Simulation summary

ordered In0.5Al0.5P(100) surface (P-4m2, No. 115), terminated by InP over AlP, from the bulk band edges by HSE06 => ionization potential 5.7 eV
Na3OS3V(110) surface (Cmc21, No. 36), terminated by NaS over Na, from the bulk band edges by r2SCAN => ionization potential 5.7 eV
MgHgCd2S4 (magnesium mercury cadmium sulfide) (I-42m, No. 121), (110) surface plane, terminated by Cd2S2 over MgHgS2, from the bulk band edges by HSE06 => ionization potential 6.7 eV
Ag2BeSnS4 (I-42m), (103) surface, ending in S over Sn, from the bulk band edges by r2SCAN => ionization potential 5.7 eV